{"compound": "AgSn₂TeSe₃", "space_group": "R3̄m, no. 166", "system": "neutral tin-on-selenium antisite defect (SnSe), 28-atom cell, from the pure elements", "method": "PET-MAD-S 1.6 (machine-learned potential)", "defect formation energy [eV]": 1.0}
{"compound": "In₃BN₄", "space_group": "P6₃mc, no. 186", "system": "gallium on the boron site (GaB), 25% Ga", "method": "HLE17", "calculated largest energy gap near the Fermi level [eV]": 0.463, "calculated gap between the highest occupied and lowest unoccupied levels [eV]": 0.463}
{"compound": "lanthanum platinum germanide LaPtGe₃", "space_group": "I4mm, no. 107", "system": "(1 0 0) slab, 6.7 Å film", "method": "WC", "remark": "doubtful: it includes the strain energy of another functional's geometry", "surface energy per unit area [J/m^2]": 0.9}
{"compound": "Zr₃Ir₂NiZnAl₂", "space_group": "Amm2, no. 38", "method": "HSE06 hybrid DFT", "D(E) averaged from about 0.2 eV below to about 0.2 eV above EF [states/eV per atom]": 0.448}
{"compound": "lead manganese bromide PbMn₂Br₆", "space_group": "C2/m, no. 12", "system": "2D sheet, 2 layers", "method": "DFT-LDA", "conduction band minimum below the vacuum level [eV]": 4.5}
{"compound": "Sc₂HfNiCu₂Al₃", "space_group": "Amm2, no. 38", "method": "GGA-PBEsol", "V/N [Å3/atom]": 16}
{"compound": "In3Al3As4Sb2", "space_group": "C222", "system": "neutral Sb vacancy, 24-atom cell", "method": "GGA-PBEsol", "average outward breathing displacement of the defect's nearest neighbours [Å]": -0.195, "maximum atomic displacement in the host lattice [Å]": 0.605}
{"compound": "molybdenum rhenium selenide MoReSe₄", "space_group": "Cm, no. 8", "method": "rev-vdW-DF2", "formation enthalpy [eV/atom]": -0.4}
{"compound": "Sr-Ca-Co-Ga compound SrCaCo₄Ga₄", "space_group": "F222, no. 22", "method": "r2SCAN meta-GGA", "unit-cell edge length a [Å]": 5.579, "cell length b [Å]": 10.04, "c [Å]": 12.55, "calculated density [g/cc]": 6.070, "average distance from each atom to its closest neighbor [Å]": 2.474, "mean bond length at the Ga site for 4-fold coordination [Å]": 2.324}
{"compound": "potassium iridium sulfide KIrS₂", "space_group": "R3m, no. 160", "system": "arsenic on the sulfur site (AsS) (site 1 of 2), 1 in 14", "method": "SG4", "substitutional energy [eV]": 1.4}
{"compound": "Pd4Al", "space_group": "P213", "method": "EAM (force field)", "V/N [Å3/atom]": 15}
{"compound": "Ti12PtIn3", "space_group": "P4/mmm", "method": "r2SCAN meta-GGA", "unit-cell edge length a [Å]": 4.121, "c [Å]": 16.45}
{"compound": "Zr-Ta-Al compound ZrTa₂Al₄", "space_group": "I4/mmm, no. 139", "system": "(1 0 1) slab, 8.4 Å film", "method": "r2SCAN meta-GGA", "D(E) averaged from about 0.2 eV below to about 0.2 eV above EF [states/eV per atom]": 0.641}
{"compound": "HfZr₃Sn₂S₄Se₈", "space_group": "Cm, no. 8", "method": "r2SCAN+D3(BJ)", "remark": "doubtful", "electron effective mass [m_e]": 0.47}
{"compound": "AlOCl", "system": "neutral chlorine vacancy (VCl) in a sheet, 24-atom cell", "method": "r2SCAN meta-GGA", "M_tot per cell [Bohr magnetons]": 1, "largest local magnetic moment (spin contribution) [Bohr magnetons]": 0.138}
{"compound": "Y6ZnTe2", "space_group": "P-62m", "system": "neutral Zn-on-Te antisite, 27-atom cell", "method": "SCAN+rVV10", "D(E) averaged from about 0.4 eV below to about 0.4 eV above EF [states/eV per atom]": 1.213}